DFT results

GGA-PBEsol predicts that Al₃Cu₅Zn [P-62m, no. 189] has a rise of pressure for each kelvin at fixed volume and 300 K by PBEsol of 6.49 MPa/K.